{"compound": "gaseous SnH2(CF3)", "system": "name: dihydrido(trifluoromethyl)tin", "method": "binary-encounter-Bethe (BEB) theory on Hartree-Fock orbitals with an ωB97M-V threshold", "remark": "this method missed its lab check", "peak total electron-impact ionization cross section [Å²]": 8.36}
{"compound": "CuAu-ordered GaAlAs2", "space_group": "P-4m2", "system": "K on Ga's site, an ordered alloy", "method": "DD-RSH-CAM", "remark": "this charge state isn't settled", "distance from the K atom to its nearest neighbour, As (charge +2) [Å]": 2.96, "displacement of the K atom from the lattice site (charge +2) [Å]": 0.95, "distance from the K atom to its nearest neighbour, As (charge 0) [Å]": 2.86, "displacement of the K atom from the lattice site (charge 0) [Å]": 1.06, "distance from the K atom to its nearest neighbour, As (charge -1) [Å]": 2.86, "displacement of the K atom from the lattice site (charge -1) [Å]": 0.94}